RPBE//rev-vdW-DF2 predicts that surface-bound MoF5 on (10-11)-oriented hexagonal MoSi2 with silicon termination (remark: the same calculation in rev-vdW-DF2 missed its lab check; the surface itself rearranges) has a ΔE_ads (negative for stable adsorption) of -0.93 eV and an E_form (ref. Mo(s), HF(g), H2(g)) of -1.60 eV.